Calculated properties

## W5Mo [C2/m, no. 12], +3.6% biaxial (100) strain at constant perpendicular cell length
PBEsol results
density of states within about 0.2 eV of the Fermi level: 0.508 states/eV per atom
energy relative to the unstrained cell: 84.19 meV/atom
mean in-plane stress, positive in tension: 22.47 GPa

## Ge2Sb2Se5 [Cm, no. 8]
r2SCAN results
shortest distance from Sb to its first shell of neighbours: 2.617 Å
longest distance from Sb to its first shell of neighbours: 3.219 Å

## Mg6MnO8 [Fm-3m], +1% uniaxial strain along [001], other dimensions held
HSE06 results
computed band gap: 4.1 eV

## Ba2LiO2F [R-3m, no. 166]
r2SCAN+rVV10 results
mean electron effective mass: 0.57 electron masses

## Ba4SbTe2I [Cmme, no. 67]
r2SCAN results
energy relative to the I4/mmm order: 15.42 meV/atom

## Nb4MoSi3C8 [P3m1, no. 156], -0.8% biaxial strain parallel to (0001)
SOGGA results
density of states within about 0.4 eV of the Fermi level: 0.461 states/eV per atom

## MnAl [P4/mmm], +1.5% uniaxial strain along [110]
WC results
net magnetic moment: 1.1 μB per atom

## U2NiAgSn2 [P-6m2, no. 187]
PET-OMat-S (machine-learned potential) results
elastic constant C44: 63.28 GPa
Poisson's ratio (Hill average): 0.299
longitudinal speed of sound in a polycrystal: 3.586 km/s
transverse speed of sound in a polycrystal: 1.921 km/s
elastic Debye temperature: 232.1 K

## Pt6InGe [Fmmm, no. 69]
SevenNet-0 (machine-learned potential) results
lowest optical phonon at the zone centre (negative if imaginary): -68.10 cm⁻¹

## CrFeCo4Al2 [R-3m]
LAK results
net magnetic moment: 1.0 μB per atom

## VPt3Se6Te2 [P3m1, no. 156]
r2SCAN+D3(BJ) results
lattice constant a: 3.780 Å
lattice constant c: 21.09 Å
density: 8.685 g/cm³
mean distance to the nearest neighbour: 2.564 Å
shortest distance from Te to its first shell of neighbours: 2.644 Å
longest distance from Te to its first shell of neighbours: 2.651 Å

## TiMnIr [Imma, no. 74]
PBEsol results
formation energy: -0.5 eV per atom

## Ga2TeS [P4/mmm, no. 123], at p = 4 GPa
r2SCAN results
lattice constant a: 3.874 Å
lattice constant c: 5.487 Å
density: 6.031 g/cm³
mean distance to the nearest neighbour: 2.740 Å
shortest distance from S to its first shell of neighbours: 2.740 Å
longest distance from S to its first shell of neighbours: 2.744 Å

## RuNi3 [Pm-3m]
PBEsol results
remark: without LO-TO splitting
highest zone-center phonon frequency: 266 cm⁻¹

## Ag4TeSe2 [P1, no. 1]
HSE06 results
remark: doubtful
computed smallest direct gap: 0.902 eV

## Tl4SSe [C2/m]
r2SCAN+rVV10 results
volume: 31 Å³ per atom

## CoNiW2P4 [P-3m1, no. 164]
r2SCAN+rVV10 results
remark: doubtful: it includes the strain energy of another functional's geometry
formation energy: -0.5 eV per atom

## Ba2Cl3Br [P-3m1]
PBEsol results
elastic constant C44: 14.89 GPa

## Rh5Co [P4/mmm, no. 123]
PBEsol results
density of states within about 0.4 eV of the Fermi level: 1.392 states/eV per atom
shear modulus (Hill average): 163.2 GPa
Young's modulus (Hill average): 409.2 GPa
elastic constant C11: 522.4 GPa
elastic constant C12: 112.4 GPa
elastic constant C13: 199.9 GPa

## cinnabar-type HgSe, at p = 1 GPa
rev-vdW-DF2 results
computed smallest direct gap: 0.601 eV
measured: HgSe (F-43m) at ambient pressure: band gap = 0.0 eV (zero-gap material)

## Ti3Rh5Al4 [Pmm2, no. 25]
MACE-MPA-0 (machine-learned potential) results
remark: without LO-TO splitting
highest zone-center phonon frequency: 344 cm⁻¹

## C2H8ClNOGe [P-1, no. 2], at p = 4.5 GPa
r2SCAN+D3(BJ) results
hole mass (harmonic mean over directions): 1.974 m_e

## Mn3Co4Ge [P4/mmm, no. 123]
BEEF-vdW results
remark: doubtful: it includes the strain energy of another functional's geometry
energy relative to the I4/mmm order: 30.34 meV/atom

## TiNbMo5 [Fmm2, no. 42]
PBEsol results
density of states within about 0.2 eV of the Fermi level: 0.787 states/eV per atom